{"formula": "B2S3", "sg": "Cmc21", "case": "+1% uniaxial strain along [100]", "xc": "r²SCAN+D3(BJ)", "ΔE vs. the undeformed cell [meV per atom]": 0.778, "axial stress under uniaxial loading (tensile positive) [GPa]": 1.744}
{"formula": "Hf2TiN2", "sg": "R-3m", "case": "+2.25% shear strain between [0001] and [1-100]", "xc": "BEEF-vdW", "ΔE vs. the undeformed cell [meV per atom]": 2.491, "shear stress τ [GPa]": 2.567}
{"formula": "rhombohedral Ga5PAsSb3", "sg": "R3m", "case": "+0.5% [11-20] uniaxial strain", "xc": "HSE06", "ΔE vs. the undeformed cell [meV per atom]": 0.231, "axial stress under uniaxial loading (tensile positive) [GPa]": 0.544}
{"formula": "trigonal Cs2ZrCl6", "sg": "P-3m1", "case": "+1.5% [1-100] uniaxial strain", "xc": "PBEsol", "ΔE vs. the undeformed cell [meV per atom]": 0.488, "axial stress under uniaxial loading (tensile positive) [GPa]": 0.340}
{"formula": "rhombohedral Sn4STe3", "sg": "R-3m", "case": "+1% [11-20] uniaxial strain", "xc": "PBEsol", "ΔE vs. the undeformed cell [meV per atom]": 0.488, "axial stress under uniaxial loading (tensile positive) [GPa]": 0.540}
{"formula": "monoclinic Y2C3N6", "sg": "C2/m", "case": "biaxially strained by -4.5% in the (001) plane", "xc": "LDA", "ΔE vs. the undeformed cell [meV per atom]": 31.16, "mean in-plane stress (negative in compression) [GPa]": -9.870}
{"formula": "tetragonal NaAgAl2S4", "sg": "I-4", "case": "(001) plane strained biaxially by +2%, remaining dimensions unchanged", "xc": "PBEsol", "ΔE vs. the undeformed cell [meV per atom]": 6.749, "mean in-plane stress (negative in compression) [GPa]": 2.391}
{"formula": "rhombohedral Zn2SnSiO6", "sg": "R3", "case": "biaxially strained by +1.2% in the (11-20) plane", "xc": "r2SCAN", "ΔE vs. the undeformed cell [meV per atom]": 3.303, "mean in-plane stress (negative in compression) [GPa]": 4.428}